Computed values

ωB97X-D3(BJ) gives the gas-phase abstraction RuH2(PF3)4 + CH3 → RuH(PF3)4 + CH4 a Ru–H interatomic distance for the bond that reacts in the first reactant of 1.63 Å, a MBO of the reacting Ru–H bond in reactant 1 of 0.80 and a net charge on the Ru atom in reactant 1 by Hirshfeld partitioning of -0.03 e.